Calculated properties

## Ba4Ti3O10 (I4/mmm)
HSE06 hybrid DFT results
calculated bandgap: 3.25 eV

## PdSn (Pnma)
r2SCAN meta-GGA results
heat of formation: -0.51 eV per atom